crystal; system; theory; remark; minimum Mo–Mo bond length [Å]; longest Mo–Mo bond length [Å]; shortest Mo(surface)–C(adsorbate) bond length [Å]; longest Mo–C bond length to the adsorbate [Å]
pristine molybdenum (110) substrate; "surface Mo atom (bonded to 10 Mo, and to 2 C of the adsorbate; 0.1 Å above the adsorbate-free surface's top heavy atom; one of 2 alike) beside intact adsorbed RuCp2, coverage 0.89 per nm²"; r2SCAN+rVV10; partly dissociated, with a bond stretched by over 18%; 2.69; 3.18; 2.30; 2.59